DFT results

crystal & space group & case & theory & remark & result & expt. \\
\hline
Pb6S5Te & C2/m & - & r2SCAN & doubtful & hole effective mass (harmonic mean over directions) 0.149 mₑ & - \\
ordered In$_{0.6}$Ga$_{0.4}$P$_{0.4}$As$_{0.6}$ & Cm & - & r2SCAN & - & hole effective mass (harmonic mean over directions) 0.114 mₑ & - \\
BaPb$_{3}$Mg$_{2}$F$_{12}$ & Amm2 & - & PBEsol & - & hole effective mass (harmonic mean over directions) 1.782 mₑ & - \\
ordered Al$_{0.75}$In$_{0.25}$Se & Cm & - & r²SCAN+D3(BJ) & - & hole effective mass (harmonic mean over directions) 0.434 mₑ; G$_{VRH}$ 17.70 GPa; polycrystalline Young's modulus (Hill) 44.25 GPa; ΔE$_{mix}$ vs. R3m InSe and R3m AlSe 3.587 meV/atom; Poisson's ratio ν$_{H}$ in the Hill approximation 0.250 & - \\
MgPb$_{2}$SSe$_{2}$ & P3m1 & - & SCAN+rVV10 & - & hole effective mass (harmonic mean over directions) 0.220 mₑ & - \\
barium metatantalate & C2/m & - & LDA & - & hole effective mass (harmonic mean over directions) 1.314 mₑ & - \\
ordered Cs$_{2}$PbCl$_{2}$I$_{1.5}$Br$_{0.5}$ & Amm2 & - & r2SCAN & - & hole effective mass (harmonic mean over directions) 0.529 mₑ; ΔE$_{mix}$ vs. I4/mmm Cs$_{2}$PbCl$_{2}$Br$_{2}$ and I4/mmm Cs$_{2}$PbCl$_{2}$I$_{2}$ 1.761 meV/atom & - \\
SrLaCuTe3 & P21/m & - & r2SCAN & doubtful & hole effective mass (harmonic mean over directions) 0.752 mₑ & - \\
ordered Ba$_{0.5}$Sr$_{0.5}$Se$_{0.75}$Te$_{0.25}$ & I4/mmm & - & GLLB-SC & doubtful & hole effective mass (harmonic mean over directions) 0.491 mₑ & - \\
SrCaSCl$_{2}$ & P2/m & - & r²SCAN+D3(BJ) & - & hole effective mass (harmonic mean over directions) 1.159 mₑ; G$_{VRH}$ 12.81 GPa; polycrystalline Young's modulus (Hill) 32.46 GPa; ΔE$_{mix}$ vs. R$\bar{3}$m Ca$_{2}$SCl$_{2}$ and R$\bar{3}$m Sr$_{2}$SCl$_{2}$ 8.615 meV/atom; Poisson's ratio ν$_{H}$ in the Hill approximation 0.267 & - \\
Ge$_{6}$AsNO$_{8}$F$_{6}$ & R3 & - & LDA & doubtful & hole effective mass (harmonic mean over directions) 2.452 mₑ & - \\
BaMo$_{2}$O$_{6}$ & C2/m & - & OFR2 & doubtful & hole effective mass (harmonic mean over directions) 2.044 mₑ & - \\
ordered Sn$_{1.5}$Ge$_{1.5}$N$_{4}$ & Imm2 & - & HSE06 & - & hole effective mass (harmonic mean over directions) 0.744 mₑ; G$_{VRH}$ 130.0 GPa; polycrystalline Young's modulus (Hill) 325.3 GPa; Poisson's ratio ν$_{H}$ in the Hill approximation 0.251; Vickers hardness predicted by an empirical model 19.63 GPa; longitudinal acoustic velocity (polycrystalline average) 7.417 km s⁻¹ & - \\
NaIBr$_{2}$ & P6$_{3}$/mmc & - & LDA & - & hole effective mass (harmonic mean over directions) 1.881 mₑ & - \\
In6Ga2TeSe7 & Cm & - & r²SCAN+D4+SOC & - & hole effective mass (harmonic mean over directions) 0.256 mₑ & - \\
CdHg$_{2}$Zn$_{3}$Te$_{6}$ & P31m & - & PBEsol & doubtful: the gap is so narrow that the bands may be inverted & hole effective mass (harmonic mean over directions) 0.077 mₑ & - \\
MgAs$_{2}$O$_{6}$ & P$\bar{3}$1m & - & PBEsol+D3(BJ) & doubtful & hole effective mass (harmonic mean over directions) 3.246 mₑ & - \\
Ca4Zn2N2BiSb & Pm & - & r2SCAN & - & hole effective mass (harmonic mean over directions) 0.159 mₑ; G$_{VRH}$ 33.82 GPa; polycrystalline Young's modulus (Hill) 83.94 GPa; ΔE$_{mix}$ vs. P21/m Ca$_{2}$ZnNBi and P21/m Ca$_{2}$ZnNSb 1.171 meV/atom; Poisson's ratio ν$_{H}$ in the Hill approximation 0.241; longitudinal acoustic velocity (polycrystalline average) 4.517 km s⁻¹ & - \\
SrPbTa2O7 & C2 & - & r2SCAN & - & hole effective mass (harmonic mean over directions) 0.777 mₑ; ΔE$_{mix}$ vs. C2/m Sr$_{2}$Ta$_{2}$O$_{7}$ and C2/m Pb$_{2}$Ta$_{2}$O$_{7}$ -2.631 meV/atom & - \\
W2SeTe3 & P2/m & sheet, 2 layers & r2SCAN & - & hole effective mass (harmonic mean over directions) 2.101 mₑ & - \\
CdAl$_{4}$Sb$_{4}$Se & Cm & - & r2SCAN & - & hole effective mass (harmonic mean over directions) 0.249 mₑ; median photon energy of the optical transitions 4.094 eV & - \\
BaVRuO6 & P312 & - & r2SCAN & not the ground state & hole effective mass (harmonic mean over directions) 1.217 mₑ; highest spin moment of any atom 1.730 Bohr magnetons & - \\
SrPS4 & P-1 & - & PBEsol & - & hole effective mass (harmonic mean over directions) 0.775 mₑ; G$_{VRH}$ 8.24 GPa; polycrystalline Young's modulus (Hill) 22.08 GPa; Poisson's ratio ν$_{H}$ in the Hill approximation 0.339; longitudinal acoustic velocity (polycrystalline average) 3.472 km s⁻¹ & - \\
ordered MgHf$_{0.25}$Zr$_{0.25}$Ti$_{0.5}$O$_{3}$ & R3 & - & N12 & - & hole effective mass (harmonic mean over directions) 2.396 mₑ; ΔE$_{mix}$ vs. R3 Mg$_{2}$ZrTiO$_{6}$ and R3 Mg$_{2}$HfTiO$_{6}$ 0.567 meV/atom & - \\
AgNCO & P2$_{1}$/m & 2D slab, 1-layer-thick film & rVV10 & - & hole effective mass (harmonic mean over directions) 1.030 mₑ & - \\
ordered BaPbHf$_{0.5}$Zr$_{1.5}$O$_{6}$ & P$\bar{4}$m2 & - & r2SCAN & doubtful & hole effective mass (harmonic mean over directions) 1.599 mₑ & - \\
Se & C2/c & - & TASK & - & hole effective mass (harmonic mean over directions) 0.236 mₑ & Se (trigonal, P3121): hole mass 1.4 m_e (density-of-states) \\
ordered Mg$_{0.2}$Cd$_{0.8}$S$_{0.6}$Te$_{0.4}$ & I$\bar{4}$m2 & - & TM & doubtful & hole effective mass (harmonic mean over directions) 0.353 mₑ & - \\
Tl$_{2}$SeCl$_{2}$Br$_{4}$ & I4/m & - & LDA & doubtful & hole effective mass (harmonic mean over directions) 0.968 mₑ & - \\
ordered Rb$_{2}$Se$_{0.5}$Te$_{0.5}$ & R$\bar{3}$m & - & PBEsol & doubtful & hole effective mass (harmonic mean over directions) 2.339 mₑ & - \\
MgI2 & R-3m & sheet, 1 layer & LDA & - & hole effective mass (harmonic mean over directions) 0.744 mₑ & - \\
MgPb$_{2}$S$_{3}$ & P$\bar{3}$m1 & - & r²SCAN+SOC & - & hole effective mass (harmonic mean over directions) 0.214 mₑ & - \\